ZrVC₂ (space group R-3m, No. 166) by PBEsol => atomic volume 10.7 Å³ per atom
CoCuSi2 (space group Pmn21), -0.75% biaxial strain in the (100) plane by MACE-MPA-0 (machine-learned potential) => atomic volume 12.4 Å³ per atom